Computed values

- an N dangling bond (backed by three Ga) with added H near the interface of SiO2 on GaN(1-100), 1.0 Å into the GaN from interface 1: r2SCAN (remark: one site in one model; a lower structure may be missing; not checked against measurements) binding energy (positive if bound) relative to interstitial H 5.7 Å into the GaN (Fermi level at the VBM of GaN) 2.51 eV, binding energy (positive if bound) relative to interstitial H 5.7 Å into the GaN (Fermi level at mid-gap of GaN) 3.40 eV, binding energy (positive if bound) relative to interstitial H 5.7 Å into the GaN (Fermi level at the CBM of GaN) 3.01 eV